Formula, Symmetry, Case, Method, Remark, Quadrupole coupling eQVzz/h of ¹⁷O [MHz]
polar orthorhombic HfO2, "Pca21, orthorhombic", "magnesium incorporated on the hafnium sublattice paired with an oxygen-site vacancy, charge +1, spin 1/2, on the O site with 3 Hf at a mean 2.10 Å, about C1 symmetry, nucleus: O with 1 Mg at 2.06 Å and 3 Hf at 2.10 to 2.21 Å, 2.86 Å from the atom with the most spin", r2SCAN on HSE06 geometries, "this charge is never the stable one; the electron may be partly the host's own; the sign means little, as η is near 1", 1.27